formula	space group	case	functional	remark	result
isolated neutral Si–Ag atom pair	-	b = 0 trajectory on the lowest electronic state found, as a function of relative translational energy	scalar-relativistic ωB97M-V	not checked against measurements	distance of closest approach (at 1 eV) 1.799 Å; distance of closest approach (at 3 eV) 1.689 Å; distance of closest approach (at 10 eV) 1.491 Å; distance of closest approach (at 30 eV) 1.259 Å; distance of closest approach (at 100 eV) 1.004 Å; distance of closest approach (at 300 eV) 0.779 Å
rock salt Al0.67Sc0.33N with In on 8.33% of the cation sites	-	stress-free, one quasi-random Al28Sc16In4N48 cell	r2SCAN+rVV10	-	effective coordination number of N 5.7; mean bond length of N 2.117 Å
amorphous Ga2O3	-	O atom (of a hydroxyl; neighbours Ga at 1.89 Å (which has 5 O), Ga at 1.96 Å (5 O); H at 0.980 Å; 0.98 Å from the defect) at interstitial H (charge -1; as a hydroxyl; nearest metals Ga at 2.4 Å, Ga at 2.4 Å, Ga at 2.5 Å, Ga at 2.8 Å and Ga at 3.2 Å)	HSE06 on r2SCAN geometries	such values missed their lab check; a learned potential made the glass; metals trap two of the electrons, and in HSE06 such forms are almost never as stable as charge +1; includes a lasting rearrangement of the glass	quadrupole coupling C_Q of ¹⁷O 6.92 MHz; field-gradient asymmetry η 0.50
a-InGaZnO4 (cooling rate 270 K/ps)	-	O atom (bonded to 2 Ga and 2 Zn; 3.97 Å from the defect) at an O vacancy (charge +2; the missing O was bonded to 3 In and 1 Zn; nearest metals In at 1.8 Å, Zn at 2.2 Å, In at 2.4 Å, In at 2.6 Å and Zn at 3.3 Å)	LAK on r2SCAN geometries	such values missed their lab check; a learned potential made the glass; includes a lasting rearrangement of the glass	quadrupole coupling C_Q of ¹⁷O -2.86 MHz
reaction Ni(EtCp)* → Ni(cyclo[C(CHCH3)CHCHCHCH])* + H* on Si-terminated NiSi2(111)	-	-	optB88-vdW//rev-vdW-DF2	this method puts whole depositions too far uphill; a bond is so stretched that an adsorbate may be little more than its pieces	reaction energy (each species adsorbed separately) -0.13 eV
oxygen vacancy with 2 incorporated hydrogen atoms near the interface of amorphous Al2O3 on amorphous In3GaZn2O8	-	2.6 Å deep in a-In3GaZn2O8, measured from interface 1	DFT-r2SCAN	one site in one model; the passivant doesn't stay bonded at the defect; the defect moves or rebonds away from this site; this method missed its lab check	O-H bond length (charge state +4) 1.039 Å; harmonic O-H stretch wavenumber (charge state +4) 2279 cm-1; anharmonic O-H stretch wavenumber (charge state +4) 1641 cm-1; harmonic O-D stretch wavenumber (charge state +4) 1659 cm-1; anharmonic O-D stretch wavenumber (charge state +4) 1277 cm-1
bond cleavage in Mo(NH)I* yielding MoNI* and H* on the Mo/N-terminated (001) facet of β-phase Mo2N	-	-	rev-vdW-DF2	this method missed its lab check; the program warned about an electronic state	activation barrier from the adsorbed reactant 1.05 eV
(3-aminopropyl)triethoxysilane adsorbed on bare W(110)	-	0.67 intact molecules per nm²	r2SCAN+rVV10	-	deformation energy of the surface 0.33 eV; deformation energy of the adsorbate 0.93 eV; interaction energy of the deformed adsorbate and surface -4.19 eV; nonlocal dispersion term of the adsorption energy -1.19 eV
Si-terminated IrSi(011) with one Ir atom 0.8 Å below the surface replaced by Al	-	lattice constants ordered b < a < c	RPBE on rescaled rev-vdW-DF2 geometries	the same calculation in rev-vdW-DF2 missed its lab check on pure metals; reference state: a whole plane shifted sideways, so it may depend on the slab's size	segregation energy (from the like site 3.5 Å deep, negative if this site is favored) -0.11 eV
Si3N4	-	N recoil, beta-Si3N4, struck atom on a threefold rotation axis, 3 bonds to Si, simulation box of 182 atoms at 0 K, momentum transferred at approx. 3° to [11-20], 22° from the vector to a bonded atom, N atom 4.8 Å ahead and 0.2 Å off the recoil line	r2SCAN molecular dynamics	not checked against measurements; from the kinematics of one head-on collision with a free atom	minimum H ion energy to give the threshold recoil (for any lasting damage) 124 eV; minimum He ion energy to give the threshold recoil (for any lasting damage) 45.0 eV; minimum B ion energy to give the threshold recoil (for any lasting damage) 31.6 eV; minimum F ion energy to give the threshold recoil (for any lasting damage) 31.8 eV; minimum Ar ion energy to give the threshold recoil (for any lasting damage) 40.5 eV; minimum As ion energy to give the threshold recoil (for any lasting damage) 58.6 eV
amorphous Al2O3 surface at a coverage of 7.2 F atoms per nm²	-	surface Al atom (bonded to F and 4 O, and to O of the adsorbate; 1.8 Å below the adsorbate-free surface's top heavy atom) beside intact adsorbed MeOH, surface coverage 0.90 nm⁻²	PBEsol ΔSCF on r2SCAN+rVV10 geometries	its lab check passed, but had no case like this; one small patch, and a learned potential made the glass; the surface is metastable, as it has a lower form; its calibration, in a metal, may not carry over	core-level Al 2p3/2 binding energy (from the vacuum level of the adsorbate-free surface, calibrated to one measured line) 81.60 eV
non-crystalline In–Ga–Zn oxide with [In]:[Ga]:[Zn] = 10:1:1	-	O atom (bonded to 4 In at 2.11 to 2.30 Å) (the higher in coupling of 2 such), defect-free, melt-quenched sample 3	HSE06 on r2SCAN geometries	such values missed their lab check; a learned potential made the glass	quadrupole coupling C_Q of ¹⁷O 2.32 MHz
isolated neutral Se–Sn atom pair	-	lowest-lying state found, measured from the free-atom dissociation limit	scalar-relativistic PBE0	not checked against measurements	interaction energy (0.7 Å apart) 833.9 eV; interaction energy (0.8 Å apart) 509.6 eV; interaction energy (0.9 Å apart) 310.5 eV; interaction energy (1 Å apart) 192.0 eV; interaction energy (1.1 Å apart) 121.4 eV; interaction energy (1.2 Å apart) 78.11 eV
zincblende Si0.5Ge0.5	#216	complex of a missing Ge atom and an interstitial F atom, an ordered alloy, charge -2, spin 1/2, about Cs symmetry, nucleus: Ge with 4 Si at 2.40 to 2.43 Å, 4.13 Å from the atom with the most spin, mean of 2 alike	PBEsol on HSE06 geometries	-	net spin on the atom (in its Voronoi cell) 0.022 electrons
LaPt	Cmcm	(111) top surface, current along [1-10], single crystal with fully diffuse surfaces	r2SCAN + a Boltzmann size-effect model	not checked against measurements; its bulk resistivity comes from a calculation that missed its lab check	square-wire resistivity at 295 K (5 nm wide) 58.8 μΩ cm; square-wire resistivity at 295 K (10 nm wide) 41.0 μΩ cm; square-wire resistivity at 295 K (20 nm wide) 32.2 μΩ cm
gas-phase reaction MoOBr2 → MoBr2 + O	-	-	a collision-limit estimate on PBE0-D3(BJ) with Lindemann falloff	not checked against measurements	log10 of an upper bound on the rate constant in s⁻¹ (300 °C, in 100 Pa of N2) -42.1